BaSrScSbO6 [F-43m] was studied in DFT (PBEsol), where its incompressibility equals 153 GPa.

Within DFT (PBEsol), La2Co2PbSi [P4mm] is found to have an incompressibility of 66 GPa.